Calculated properties

Q: What does r²SCAN+rVV10 give for SnCa3Sr3S8 in R-3m, rhombohedral?
A: The elastic modulus c11 is 92.4 GPa, the elastic modulus c12 is 28.2 GPa, the elastic modulus c13 is 33.8 GPa, the elastic modulus c33 is 92.6 GPa, the elastic modulus c44 is 39.5 GPa and the elastic modulus c14 is -9.1 GPa.

Q: What does r2SCAN meta-GGA give for Ca2MgTeO6 in C2/m?
A: The compression modulus is 139 GPa.

Q: What does r2SCAN meta-GGA give for InCu3Ni2 in P6/mmm, hexagonal?
A: The average Bader charge of Ni is -0.20 e, the average Bader charge of Cu is -0.08 e and the average Bader charge of In is 0.64 e.

Q: What does r2SCAN meta-GGA give for Al3GaIr4 in P4/mmm, tetragonal?
A: The density of states at the Fermi energy including spin-orbit interaction is 0.20 per eV per atom.

Q: What does r²SCAN+rVV10 give for Rb3U3GeSe8 in R-3m?
A: The rubidium 4p occupation number per atom is 6.0, the rubidium 4p band centre (filled states only, Fermi level at zero) is -11.91 eV, the uranium 6d occupation number per atom is 2.2, the uranium 5f occupation number per atom is 3.0, the uranium 5f band centre (filled states only, Fermi level at zero) is -0.81 eV and the germanium 4s occupation number per atom is 1.9.

Q: What does r2SCAN meta-GGA give for RhV3 in Cmcm, orthorhombic?
A: The imaginary dielectric function ε_2 (interband only) at 3 eV is 24 and the imaginary dielectric function ε_2 (interband only) at 5 eV is 11.

Q: What does r2SCAN meta-GGA give for CaO2 in C2/c, monoclinic?
A: The magnitude of C_Q(O) is 18.5 MHz and the highest NQR transition frequency for O is 5.53 MHz.

Task: estimate the r²SCAN shifted to the HSE06 gap result for Cm2O2(CO3) in Cmcm.
Answer: E_onset (direct absorption, α = 1/μm) 5.34 eV, calculated onset energy in excess of the band gap E_g 0.19 eV, E_onset (direct absorption, α = 10/μm) 5.77 eV, 589 nm absorption coefficient due to k-conserving transitions 0.00 per μm and limiting efficiency of a 0.5-micrometre-thick solar cell based on the direct absorption spectrum 0.0 %